First-principles data

K4MgH6 (P4/mnc); r²SCAN; formation energy: -0.27 eV/atom
triclinic V₃O₄F₂ (P1̄, triclinic); r2SCAN+U; formation energy: -2.71 eV/atom
tetragonal Sr₂NiCu₃As₄ (P4̄m2, tetragonal); r²SCAN; formation energy: -0.60 eV/atom
trigonal EuMgCdP₂ (P3m1, trigonal); r²SCAN; formation energy: -0.97 eV/atom
tetragonal Rb₂SbOF₅ (I4mm, tetragonal); r²SCAN; formation energy: -2.62 eV/atom
trigonal LaMgPd₂Zn₂ (P3̄m1, trigonal); r²SCAN; formation energy: -0.63 eV/atom
monoclinic CuAs₂ (P2₁/c, monoclinic); r²SCAN; formation energy: -0.01 eV/atom
tetragonal ordered Mg₂.₅Zn₀.₅Ga₂ (P4/mmm, tetragonal); r²SCAN; formation energy: -0.11 eV/atom
tetragonal Ba₂Pd₃PtSb₄ (P4̄m2, tetragonal); r²SCAN; formation energy: -0.86 eV/atom
tetragonal LaCoRhSi₂ (I4̄m2, tetragonal); r²SCAN; formation energy: -0.87 eV/atom
hexagonal ScAgSn (P6₃mc, hexagonal); r²SCAN; formation energy: -0.50 eV/atom
tetragonal Ba₂PdZn₄Ge₃ (P4̄m2, tetragonal); r²SCAN; formation energy: -0.48 eV/atom
tetragonal Hf₂Cu₂Sn (P4/mbm, tetragonal); r²SCAN; formation energy: -0.32 eV/atom
tetragonal SrCu₄Sn₂ (I4/mcm, tetragonal); r²SCAN; formation energy: -0.23 eV/atom
rhombohedral MnCrTe₃ (R3̄, rhombohedral); r2SCAN+rVV10; formation energy: -0.44 eV/atom
Sr2CuRuO6 (Cm); r²SCAN; formation energy: -1.90 eV/atom